Relaxed structures from a DFT study of these cases:
- C on Si's site with added H near the interface of SiO2 on the polar faces of 4H-SiC
- C on Si's site near the interface of SiO2 on the polar faces of 4H-SiC

They can include metastable forms and reference structures, such as a clean host or a free molecule. Learned potentials proposed many of the starting structures, and made any amorphous part.

A periodic cell (C92H9O63Si119, charge +3), relaxed in r2SCAN:
283
Lattice="11.0972 0 0 -0.4268 11.089 0 -0.8096 0.6209 25.9901" pbc="T T T"
C 10.056 2.906 0.543
Si 8.707 4.209 0.518
C 4.063 4.61 0.517
C 7.964 0.955 0.642
C 4.893 1.579 0.639
C 6.944 3.794 0.563
C 3.155 7.559 0.628
C 0.931 5.205 0.719
C 10.394 11.065 0.742
C 1.878 2.304 0.75
C 6.333 6.916 0.834
C 0.049 8.092 0.846
C 8.14 8.773 0.832
C 5.267 9.783 0.772
C 2.279 10.467 0.754
Si 3.617 2.853 1.249
Si 2.733 5.804 1.192
Si 6.576 2.104 1.287
Si 5.771 5.103 1.302
Si 6.966 10.296 1.282
Si 1.441 0.58 1.376
Si 9.626 1.294 1.412
Si 0.59 3.492 1.352
Si 4.827 8.089 1.37
Si 1.836 8.724 1.358
Si 9.922 9.383 1.432
Si 3.987 11.001 1.37
C 7.508 7.611 1.537
Si 10.786 6.384 1.598
C 9.207 5.162 1.911
C 7.81 7.39 3.009
C 2.753 5.834 3.13
C 1.462 0.658 3.247
C 9.609 1.423 3.247
C 6.614 2.175 3.165
C 3.622 2.889 3.157
C 0.61 3.611 3.239
C 8.885 4.571 3.185
C 5.753 5.093 3.17
C 4.858 8.079 3.223
C 1.9 8.804 3.233
C 7.023 10.34 3.17
C 4.033 11.038 3.235
C 9.992 9.536 3.272
C -0.16 6.605 3.392
Si 8.318 2.692 3.79
Si 5.315 3.379 3.831
Si 2.348 4.115 3.826
Si 7.406 5.693 3.812
Si 4.448 6.336 3.829
Si 6.542 8.636 3.837
Si 6.167 0.461 3.853
Si 3.179 1.176 3.862
Si 0.216 1.9 3.909
Si 1.537 7.097 3.906
Si 9.58 7.835 3.881
Si 3.59 9.323 3.882
Si 0.621 10.03 3.896
Si 8.72 10.786 3.888
Si 10.55 4.897 4.008
C 6.178 0.443 5.731
C 8.316 2.684 5.685
C 5.323 3.39 5.718
C 2.351 4.131 5.728
C 7.46 5.635 5.689
C 4.465 6.349 5.715
C 6.6 8.583 5.712
C 3.187 1.18 5.751
C 0.209 1.909 5.775
C 10.48 4.862 5.829
C 1.52 7.092 5.777
C 9.574 7.82 5.751
C 3.613 9.319 5.759
C 0.627 10.036 5.775
C 8.727 10.787 5.753
Si 1.487 0.678 6.412
Si 9.586 1.429 6.368
Si 6.604 2.165 6.358
Si 3.622 2.898 6.39
Si 0.664 3.626 6.414
Si 8.745 4.387 6.368
Si 5.737 5.119 6.35
Si 2.775 5.849 6.403
Si -0.198 6.606 6.4
Si 7.872 7.354 6.37
Si 4.886 8.077 6.376
Si 1.919 8.816 6.419
Si 10.011 9.555 6.399
Si 7.023 10.307 6.392
Si 4.044 11.044 6.398
C 9.579 1.416 8.236
C 6.598 2.146 8.236
C 8.734 4.377 8.232
C 5.742 5.126 8.225
C 7.866 7.347 8.23
C 1.486 0.686 8.289
C 3.625 2.898 8.279
C 0.659 3.638 8.272
C 2.772 5.853 8.284
C -0.205 6.606 8.257
C 4.896 8.077 8.258
C 1.916 8.816 8.29
C 10.013 9.553 8.272
C 7.02 10.295 8.272
C 4.045 11.037 8.281
Si 7.002 3.872 8.841
Si 9.169 6.131 8.835
Si 7.882 0.935 8.915
Si 4.897 1.667 8.941
Si 1.923 2.412 8.943
Si 10.046 3.123 8.858
Si 4.045 4.619 8.926
Si 1.063 5.362 8.928
Si 6.17 6.844 8.895
Si 3.197 7.58 8.931
Si 0.205 8.324 8.919
Si 8.302 9.063 8.909
Si 5.316 9.799 8.928
Si 2.341 10.541 8.93
Si -0.66 11.286 8.91
C 10.055 3.109 10.714
C 6.99 3.861 10.686
C 9.165 6.132 10.676
C 7.884 0.935 10.82
C 1.916 2.422 10.837
C 4.047 4.621 10.825
C 1.058 5.357 10.827
C 6.17 6.841 10.784
C 3.199 7.581 10.827
C 0.197 8.313 10.798
C 8.299 9.058 10.795
C 5.315 9.796 10.825
C 2.333 10.54 10.809
C -0.666 11.291 10.796
C 4.889 1.664 10.864
Si 8.733 4.371 11.118
Si 1.475 0.69 11.426
Si 5.776 5.106 11.405
Si -0.254 6.576 11.414
Si 7.884 7.313 11.402
Si 1.901 8.815 11.436
Si 10.015 9.56 11.411
Si 9.589 1.44 11.469
Si 6.612 2.177 11.463
Si 3.609 2.913 11.516
Si 0.608 3.635 11.475
Si 2.771 5.857 11.472
Si 4.906 8.073 11.48
Si 7.024 10.293 11.453
Si 4.027 11.012 11.493
C 8.746 4.345 12.839
C 1.479 0.687 13.278
C 5.823 5.088 13.28
C -0.281 6.543 13.308
C 7.906 7.279 13.292
C 1.882 8.805 13.304
C 10.019 9.57 13.275
C 7.025 10.289 13.336
C 9.587 1.461 13.44
C 6.625 2.185 13.389
C 0.569 3.634 13.42
C 2.789 5.867 13.372
C 4.925 8.062 13.416
C 4.023 10.989 13.408
C 3.589 2.928 13.47
Si 7.64 5.449 13.819
Si 8.358 2.889 13.902
Si 10.199 4.804 13.873
Si 4.559 6.307 13.946
Si 1.423 7.083 13.916
Si 9.599 7.827 13.865
Si 0.62 10.055 13.905
Si 6.17 0.437 13.979
Si 3.165 1.157 13.982
Si 0.226 1.883 14.018
Si 5.353 3.42 13.981
Si 6.665 8.537 13.982
Si 8.731 10.787 13.952
Si 2.25 4.203 14.061
Si 3.559 9.224 14.053
C 8.72 4.418 15.165
H 1.258 7.156 15.361
O 9.543 7.957 15.492
O 0.673 10.219 15.547
O 6.048 0.442 15.59
O 2.956 1.037 15.611
O 5.517 3.626 15.61
O 4.799 6.164 15.571
O 6.993 8.57 15.61
O 8.735 10.528 15.582
O 0.423 1.664 15.675
O 1.991 4.477 15.674
O 3.328 8.94 15.664
Si 1.529 0.552 16.242
Si 8.49 9.015 16.152
H 8.699 4.458 16.252
Si 5.188 4.912 16.543
Si 2.397 5.127 17.113
O 2.432 6.741 17.103
Si 3.068 8.237 17.124
Si 6.218 0.724 17.159
H 10.393 1.71 17.191
O 7.44 1.765 17.334
O 3.878 4.562 17.425
O 6.276 5.271 17.678
O 8.761 8.945 17.719
O 4.883 1.412 17.786
O 4.526 8.163 17.805
O 1.209 11.504 17.844
O 6.092 10.373 17.851
O 9.992 1.47 18.038
O 2.069 9.095 18.069
O 1.5 4.57 18.345
Si 8.576 2.108 18.428
O 8.713 3.728 18.575
Si 5.582 9.045 18.632
O 8.946 6.448 18.703
Si 8.386 7.956 18.936
Si 1.466 10.315 18.943
O 6.776 8.036 19.048
Si 4.559 2.195 19.17
O 2.991 2.574 19.291
Si 5.872 5.027 19.27
O 5.486 3.468 19.433
Si 8.684 5.056 19.5
Si 1.886 3.677 19.649
H 4.817 5.917 19.746
O 0.057 10.011 19.677
O 8.09 1.391 19.811
O 4.876 9.555 19.984
O 0.53 2.986 20.218
O 7.215 5.223 20.164
O 2.5 10.646 20.173
O 4.955 1.161 20.348
O 9.044 8.545 20.285
O 9.78 4.863 20.68
Si 4.05 10.746 20.661
Si 10.07 9.665 20.812
O 2.44 4.614 20.896
Si 8.641 1.117 21.294
Si -0.539 3.578 21.281
O 9.22 10.934 21.36
O 9.507 2.436 21.702
O 1.052 6.673 21.767
O -0.264 8.997 22.098
Si 1.651 5.216 22.164
O 4.489 10.612 22.231
O 7.354 0.875 22.305
O 0.376 4.225 22.519
Si 0.201 7.624 22.748
Si 5.611 11.399 23.087
O 9.957 6.76 23.235
O 2.53 5.476 23.52
O 9.071 4.126 23.852
O 5.222 1.386 23.978
O 1.163 7.891 24.045
O 9.805 1.677 24.159
O 4.105 3.626 24.219
O 6.141 10.364 24.249
Si 9.745 5.56 24.264
O 2.562 1.518 24.367
O 5.076 5.936 24.423
O 6.857 7.938 24.406
O 4.008 8.149 24.356
O 2.486 10.067 24.36
O 0.026 10.935 24.356
O 8.716 10.085 24.485
Si 3.651 5.104 24.615
Si 4.031 2.119 24.746
Si 8.909 2.819 24.842
Si 2.466 8.51 24.766
H 7.771 6.755 24.891
Si 5.345 7.449 24.916
Si 7.284 9.48 24.913
Si 1.512 11.214 24.899
Si 9.672 11.357 24.891
O 7.487 1.97 25.226
O 8.369 6.009 25.243
O -0.087 5.644 25.274
H 5.862 4.27 25.505
H 1.003 2.941 25.643
H -0.763 8.653 25.742
H 4.415 10.423 25.671

A periodic cell (C92H9O63Si119, net moment 1 μB), relaxed in r2SCAN:
283
Lattice="11.0972 0 0 -0.4268 11.089 0 -0.8096 0.6209 25.9901" pbc="T T T"
C 3.983 4.634 0.471
C 4.923 1.614 0.629
C 3.227 7.623 0.619
C 7.971 1.006 0.723
C 0.906 5.337 0.734
C 6.471 7.122 0.676
C 8.288 8.876 0.74
C 2.316 10.571 0.746
C 10.832 0.128 0.763
C 1.86 2.386 0.763
C 9.977 3.111 0.79
C 7.044 3.835 0.755
C 0.21 8.307 0.79
C 5.309 9.834 0.783
H 6.322 6.058 0.88
C 9.03 6.256 0.885
Si 2.723 5.873 1.164
Si 6.585 2.127 1.348
Si 3.619 2.87 1.255
C 7.909 7.405 1.318
Si 4.945 8.105 1.333
Si 1.925 8.824 1.331
Si 7.054 10.281 1.258
Si 1.447 0.663 1.379
Si 0.582 3.597 1.38
Si 8.686 4.394 1.397
Si -0.28 6.637 1.445
Si 9.988 9.494 1.367
Si 4.03 11.042 1.355
Si 9.621 1.392 1.491
Si 5.537 4.565 1.5
C 7.877 7.339 3.005
C 2.74 5.839 3.116
C 6.594 2.134 3.237
C 3.583 2.879 3.186
C 5.707 5.101 3.248
C 4.883 8.065 3.203
C 1.91 8.804 3.22
C 10.005 9.529 3.244
C 7.038 10.31 3.173
C 4.03 11.034 3.236
C 1.459 0.663 3.257
C 9.596 1.397 3.323
C 0.604 3.615 3.257
C 8.718 4.361 3.256
C -0.225 6.581 3.286
Si 2.323 4.12 3.824
Si 7.434 5.626 3.784
Si 4.434 6.343 3.817
Si 1.492 7.074 3.843
Si 9.562 7.809 3.83
Si 6.608 8.561 3.774
Si 6.171 0.417 3.854
Si 3.169 1.166 3.864
Si 0.204 1.898 3.914
Si 8.289 2.633 3.886
Si 5.288 3.35 3.851
Si 10.433 4.85 3.88
Si 3.61 9.304 3.854
Si 0.619 10.023 3.871
Si 8.727 10.755 3.882
C 6.168 0.407 5.747
C 2.337 4.124 5.734
C 7.439 5.614 5.698
C 4.443 6.34 5.718
C 1.488 7.073 5.738
C 9.565 7.805 5.729
C 6.599 8.553 5.692
C 3.608 9.298 5.749
C 3.178 1.162 5.763
C 0.197 1.896 5.789
C 8.29 2.634 5.764
C 5.306 3.364 5.751
C 10.437 4.849 5.757
C 0.619 10.024 5.766
C 8.723 10.757 5.763
Si 5.727 5.108 6.337
Si 7.86 7.327 6.346
Si 1.476 0.663 6.401
Si 9.574 1.397 6.379
Si 6.582 2.129 6.377
Si 3.606 2.886 6.388
Si 0.633 3.628 6.377
Si 8.719 4.369 6.352
Si 2.755 5.843 6.378
Si -0.227 6.581 6.351
Si 4.889 8.061 6.351
Si 1.906 8.795 6.382
Si 10.003 9.528 6.379
Si 7.016 10.268 6.376
Si 4.035 11.018 6.388
C 8.724 4.361 8.234
C 5.727 5.111 8.228
C -0.219 6.585 8.232
C 7.86 7.332 8.225
C 1.475 0.668 8.29
C 9.573 1.39 8.252
C 6.58 2.122 8.259
C 3.608 2.883 8.286
C 0.639 3.629 8.255
C 2.756 5.842 8.275
C 4.889 8.063 8.252
C 1.906 8.797 8.274
C 10.008 9.532 8.269
C 7.013 10.274 8.273
C 4.033 11.018 8.284
Si 10.033 3.108 8.845
Si 6.99 3.857 8.831
Si 9.159 6.115 8.82
Si 7.872 0.913 8.911
Si 4.88 1.649 8.938
Si 1.904 2.401 8.925
Si 4.033 4.608 8.911
Si 1.048 5.348 8.904
Si 6.163 6.829 8.88
Si 3.189 7.566 8.91
Si 0.195 8.301 8.895
Si 8.295 9.044 8.896
Si 5.309 9.781 8.916
Si 2.33 10.522 8.915
Si -0.668 11.264 8.904
C 10.047 3.095 10.708
C 6.983 3.848 10.685
C 9.16 6.119 10.671
C 7.876 0.919 10.824
C 1.904 2.409 10.832
C 4.037 4.609 10.821
C 1.049 5.344 10.817
C 6.165 6.829 10.781
C 3.193 7.568 10.819
C 0.192 8.296 10.789
C 8.295 9.044 10.795
C 5.309 9.782 10.824
C 2.326 10.524 10.805
C -0.67 11.273 10.798
C 4.878 1.649 10.868
Si 8.729 4.355 11.105
Si 1.47 0.674 11.414
Si 5.77 5.092 11.391
Si -0.26 6.562 11.399
Si 7.88 7.299 11.389
Si 1.896 8.799 11.422
Si 10.012 9.542 11.4
Si 7.019 10.278 11.444
Si 9.585 1.425 11.454
Si 6.604 2.162 11.451
Si 3.599 2.901 11.501
Si 0.6 3.622 11.458
Si 2.763 5.844 11.454
Si 4.901 8.059 11.465
Si 4.021 10.996 11.482
C 8.738 4.339 12.83
C 1.476 0.676 13.273
C 5.814 5.079 13.273
C -0.286 6.534 13.303
C 7.9 7.27 13.289
C 1.878 8.795 13.3
C 10.016 9.558 13.272
C 7.02 10.279 13.336
C 9.584 1.452 13.437
C 6.619 2.175 13.386
C 0.564 3.625 13.416
C 2.782 5.858 13.363
C 4.919 8.053 13.411
C 4.02 10.979 13.407
C 3.582 2.92 13.466
Si 7.635 5.438 13.806
Si 8.355 2.879 13.888
Si 10.194 4.793 13.859
Si 4.554 6.297 13.929
Si 1.42 7.071 13.904
Si 9.595 7.814 13.855
Si 0.618 10.044 13.896
Si 8.729 10.777 13.939
Si 6.169 0.428 13.974
Si 3.163 1.146 13.969
Si 0.225 1.872 14.003
Si 5.348 3.411 13.967
Si 2.247 4.195 14.049
Si 6.662 8.525 13.972
Si 3.557 9.214 14.04
C 8.717 4.407 15.156
H 1.261 7.143 15.351
O 9.539 7.946 15.487
O 0.676 10.212 15.544
O 6.057 0.445 15.592
O 2.961 1.029 15.602
O 5.511 3.619 15.601
O 4.792 6.159 15.561
O 6.99 8.563 15.607
O 8.736 10.52 15.573
O 0.43 1.657 15.667
O 1.997 4.48 15.668
O 3.334 8.938 15.661
Si 8.489 9.008 16.143
Si 1.537 0.545 16.235
H 8.697 4.447 16.243
Si 5.189 4.909 16.529
H 10.391 1.736 17.113
Si 2.404 5.129 17.107
O 2.451 6.746 17.108
Si 3.091 8.242 17.123
Si 6.221 0.745 17.158
O 7.44 1.79 17.337
O 3.884 4.562 17.419
O 6.282 5.277 17.657
O 8.766 8.954 17.71
O 4.88 1.434 17.775
O 4.555 8.174 17.797
O 1.239 11.504 17.837
O 6.095 10.399 17.865
O 10.006 1.512 17.972
O 2.107 9.105 18.079
O 1.503 4.575 18.334
Si 8.601 2.149 18.404
O 8.735 3.771 18.535
Si 5.594 9.063 18.643
O 8.966 6.478 18.715
Si 8.408 7.986 18.95
Si 1.5 10.328 18.953
O 6.795 8.064 19.058
Si 4.562 2.209 19.17
O 3.001 2.606 19.307
Si 5.891 5.034 19.254
O 5.502 3.477 19.414
Si 8.712 5.074 19.501
Si 1.884 3.708 19.665
H 4.838 5.927 19.725
O 0.085 10.022 19.662
O 8.151 1.454 19.799
O 4.873 9.559 19.988
O 7.232 5.231 20.142
O 0.53 2.999 20.209
O 2.529 10.666 20.183
O 4.977 1.169 20.33
O 9.074 8.587 20.283
O 9.801 4.866 20.671
Si 4.082 10.762 20.695
Si -0.987 9.697 20.827
O 2.423 4.674 20.882
Si 8.673 1.162 21.295
Si -0.51 3.599 21.314
O 9.263 10.987 21.314
O 9.529 2.47 21.746
O 1.004 6.689 21.789
O -0.209 9.049 22.094
O 7.37 0.913 22.244
Si 1.647 5.253 22.191
O 4.556 10.643 22.245
O 0.421 4.208 22.519
Si 0.185 7.658 22.795
Si 5.642 11.509 23.104
O 9.913 6.89 23.262
O 2.575 5.524 23.494
O 5.217 1.568 23.825
O 8.748 4.548 24.139
O 1.186 7.919 24.052
O 6.746 8.294 24.105
O 2.621 1.622 24.347
O 9.764 2.108 24.339
O 4.179 3.737 24.254
O 4.005 8.26 24.294
O 2.379 10.14 24.325
O -0.005 11.304 24.326
O 5.101 6.059 24.407
O 8.716 10.426 24.367
O 6.18 10.67 24.375
Si 9.49 5.976 24.523
Si 3.704 5.211 24.619
Si 4.082 2.223 24.743
Si 5.428 7.609 24.777
Si 2.483 8.587 24.762
Si 7.352 9.653 24.837
Si 10.058 0.602 24.894
Si 1.499 11.355 24.892
Si 8.766 3.18 25.056
O 7.441 2.15 25.323
O -0.177 5.736 25.298
O 8.45 6.874 25.423
H 0.985 3.019 25.657
H 6.215 4.507 25.656
H -0.635 8.875 25.686
H 4.466 10.457 25.682

A periodic cell (C92H9O63Si119, charge +2, net moment 1 μB), relaxed in r2SCAN:
283
Lattice="11.0972 0 0 -0.4268 11.089 0 -0.8096 0.6209 25.9901" pbc="T T T"
C 10.061 2.895 0.537
Si 8.73 4.213 0.549
C 4.072 4.61 0.522
C 7.966 0.952 0.644
C 4.897 1.58 0.643
C 6.96 3.795 0.574
C 3.158 7.559 0.633
C 0.945 5.212 0.723
C 10.397 11.059 0.746
C 1.88 2.306 0.753
C 6.33 6.917 0.843
C 8.141 8.772 0.84
C 5.268 9.783 0.778
C 2.282 10.466 0.759
C 0.053 8.089 0.853
Si 2.734 5.801 1.193
Si 6.583 2.109 1.292
Si 3.618 2.854 1.253
Si 5.782 5.1 1.314
Si 6.97 10.295 1.29
Si 1.442 0.581 1.379
Si 9.63 1.292 1.413
Si 0.585 3.499 1.351
Si 4.829 8.087 1.377
Si 1.833 8.721 1.362
Si 9.927 9.377 1.438
Si 3.99 11.001 1.375
C 7.511 7.607 1.549
Si 10.78 6.371 1.598
C 9.219 5.23 1.877
C 7.803 7.391 3.021
C 2.749 5.836 3.132
C 1.462 0.658 3.249
C 9.607 1.422 3.248
C 6.617 2.181 3.169
C 3.619 2.892 3.16
C 0.603 3.612 3.236
C 8.848 4.599 3.204
C 5.745 5.101 3.18
C 4.854 8.081 3.229
C 1.899 8.805 3.237
C 7.02 10.341 3.176
C 4.033 11.041 3.239
C 9.99 9.535 3.277
C -0.163 6.604 3.396
Si 8.331 2.722 3.778
Si 5.314 3.386 3.832
Si 2.339 4.118 3.824
Si 7.417 5.677 3.824
Si 4.444 6.334 3.831
Si 6.54 8.634 3.842
Si 6.169 0.468 3.855
Si 3.177 1.179 3.863
Si 0.212 1.902 3.905
Si 1.529 7.095 3.907
Si 9.576 7.829 3.881
Si 3.588 9.325 3.885
Si 0.618 10.029 3.898
Si 8.719 10.79 3.888
Si 10.517 4.889 3.992
C 6.175 0.448 5.734
C 8.313 2.692 5.683
C 5.319 3.396 5.721
C 2.345 4.134 5.728
C 7.444 5.642 5.708
C 4.457 6.353 5.72
C 6.593 8.587 5.718
C 3.183 1.184 5.753
C 0.205 1.911 5.774
C 10.473 4.864 5.824
C 1.514 7.094 5.78
C 9.565 7.821 5.755
C 3.608 9.322 5.763
C 0.622 10.038 5.777
C 8.723 10.79 5.755
Si 1.481 0.681 6.411
Si 9.58 1.435 6.365
Si 6.603 2.171 6.356
Si 3.618 2.904 6.39
Si 0.656 3.632 6.41
Si 8.737 4.396 6.366
Si 5.734 5.128 6.357
Si 2.769 5.852 6.403
Si -0.205 6.604 6.396
Si 7.862 7.352 6.376
Si 4.881 8.08 6.378
Si 1.913 8.817 6.419
Si 10.004 9.556 6.399
Si 7.019 10.31 6.393
Si 4.041 11.048 6.398
C 9.575 1.419 8.235
C 6.595 2.15 8.236
C 8.729 4.381 8.234
C 5.732 5.128 8.233
C 7.86 7.352 8.236
C 1.481 0.689 8.29
C 3.62 2.902 8.28
C 0.654 3.64 8.271
C 2.766 5.855 8.286
C -0.21 6.609 8.256
C 4.89 8.08 8.261
C 1.911 8.819 8.292
C 10.008 9.556 8.274
C 7.016 10.299 8.274
C 4.04 11.04 8.283
Si 6.998 3.877 8.841
Si 9.163 6.134 8.836
Si 7.878 0.94 8.914
Si 4.893 1.671 8.94
Si 1.917 2.416 8.941
Si 10.04 3.127 8.856
Si 4.04 4.622 8.928
Si 1.057 5.364 8.926
Si 6.165 6.847 8.898
Si 3.191 7.582 8.931
Si 0.199 8.325 8.918
Si 8.297 9.067 8.911
Si 5.311 9.802 8.928
Si 2.335 10.544 8.929
Si -0.665 11.29 8.909
C 10.05 3.112 10.712
C 6.986 3.864 10.688
C 9.162 6.135 10.679
C 7.88 0.938 10.821
C 1.912 2.424 10.837
C 4.042 4.623 10.828
C 1.053 5.359 10.827
C 6.166 6.844 10.788
C 3.195 7.583 10.828
C 0.193 8.315 10.799
C 8.296 9.061 10.798
C 5.311 9.798 10.826
C 2.329 10.542 10.809
C -0.669 11.293 10.797
C 4.886 1.666 10.864
Si 8.732 4.37 11.117
Si 1.472 0.691 11.424
Si 5.773 5.106 11.404
Si -0.257 6.577 11.412
Si 7.882 7.314 11.401
Si 1.898 8.816 11.434
Si 10.013 9.561 11.41
Si 9.587 1.442 11.464
Si 6.609 2.179 11.46
Si 3.605 2.914 11.512
Si 0.604 3.636 11.47
Si 2.767 5.857 11.47
Si 4.903 8.074 11.478
Si 7.022 10.295 11.451
Si 4.024 11.014 11.49
C 8.739 4.351 12.839
C 1.474 0.689 13.278
C 5.816 5.091 13.282
C -0.285 6.546 13.308
C 7.901 7.284 13.293
C 1.878 8.808 13.304
C 10.015 9.573 13.276
C 7.021 10.292 13.336
C 9.583 1.464 13.44
C 6.621 2.187 13.389
C 0.564 3.636 13.421
C 2.784 5.869 13.373
C 4.92 8.065 13.417
C 4.019 10.992 13.408
C 3.585 2.93 13.47
Si 7.637 5.451 13.815
Si 8.355 2.891 13.897
Si 10.196 4.805 13.868
Si 4.556 6.308 13.942
Si 1.42 7.085 13.912
Si 9.596 7.828 13.861
Si 0.617 10.056 13.901
Si 8.728 10.79 13.948
Si 6.168 0.438 13.973
Si 3.162 1.158 13.978
Si 0.223 1.885 14.013
Si 5.349 3.422 13.976
Si 6.662 8.538 13.978
Si 3.556 9.226 14.047
Si 2.248 4.203 14.055
C 8.719 4.418 15.165
H 1.255 7.159 15.358
O 9.54 7.958 15.49
O 0.671 10.219 15.547
O 6.052 0.44 15.588
O 2.953 1.039 15.61
O 5.512 3.626 15.609
O 4.794 6.167 15.571
O 6.989 8.572 15.61
O 8.732 10.529 15.581
O 0.419 1.664 15.675
O 1.996 4.476 15.673
O 3.327 8.944 15.664
Si 8.487 9.015 16.146
Si 1.527 0.552 16.237
H 8.699 4.457 16.251
Si 5.188 4.914 16.537
Si 2.4 5.128 17.108
O 2.431 6.743 17.105
Si 3.071 8.238 17.119
Si 6.217 0.723 17.154
H 10.384 1.697 17.172
O 7.436 1.766 17.341
O 3.881 4.568 17.428
O 6.279 5.271 17.673
O 8.758 8.942 17.715
O 4.88 1.409 17.78
O 4.529 8.16 17.8
O 1.21 11.502 17.841
O 6.091 10.374 17.854
O 9.992 1.466 18.026
O 2.078 9.096 18.073
O 1.504 4.572 18.342
Si 8.579 2.102 18.429
O 8.716 3.721 18.581
Si 5.582 9.043 18.63
O 8.946 6.444 18.704
Si 8.387 7.954 18.933
Si 1.47 10.316 18.942
O 6.777 8.036 19.049
Si 4.561 2.192 19.164
O 2.995 2.572 19.287
Si 5.875 5.024 19.263
O 5.49 3.464 19.426
Si 8.687 5.051 19.503
Si 1.891 3.678 19.645
H 4.822 5.915 19.743
O 0.062 10.007 19.677
O 8.101 1.38 19.812
O 4.871 9.549 19.981
O 0.534 2.987 20.207
O 7.215 5.219 20.162
O 2.502 10.65 20.173
O 4.961 1.158 20.34
O 9.047 8.542 20.28
O 9.783 4.859 20.682
Si 4.054 10.745 20.662
Si 10.077 9.656 20.815
O 2.451 4.611 20.891
Si 8.649 1.109 21.297
Si -0.53 3.574 21.281
O 9.226 10.925 21.363
O 9.519 2.428 21.694
O 1.064 6.665 21.766
O -0.257 8.982 22.094
Si 1.666 5.21 22.165
O 4.499 10.613 22.228
O 7.358 0.871 22.301
O 0.396 4.212 22.51
Si 0.21 7.61 22.752
Si 5.618 11.398 23.094
O 9.968 6.742 23.227
O 2.544 5.47 23.518
O 9.101 4.106 23.843
O 5.221 1.386 23.973
O 1.174 7.886 24.042
O 9.798 1.659 24.153
O 4.109 3.623 24.22
Si 9.748 5.55 24.268
O 6.148 10.364 24.251
O 2.568 1.513 24.369
O 5.081 5.935 24.424
O 6.854 7.939 24.41
O 4.012 8.146 24.362
O 2.487 10.064 24.362
O 0.03 10.931 24.359
O 8.719 10.075 24.487
Si 3.66 5.101 24.626
Si 4.034 2.118 24.754
Si 8.917 2.811 24.848
Si 2.471 8.507 24.776
H 7.776 6.739 24.887
Si 5.348 7.445 24.929
Si 7.287 9.476 24.924
Si 1.514 11.211 24.907
Si 9.674 11.348 24.899
O 7.489 1.961 25.224
O 8.363 5.981 25.213
O -0.079 5.643 25.269
H 5.88 4.276 25.515
H 1.005 2.943 25.646
H -0.761 8.654 25.749
H 4.419 10.422 25.678
